Simulation summary

Crystal, Method, Remark, Energy penalty for substitutional occupancy by Hf relative to its most stable state there [eV], Relative stability of the Hf_Cu–V_Cu pair (energy above the most stable Hf state there) [eV]
Hf diffusion along the Σ11 (113)[1-10] symmetric tilt grain boundary in fcc Cu, r2SCAN meta-GGA, this method missed its lab check, 0.00, 0.17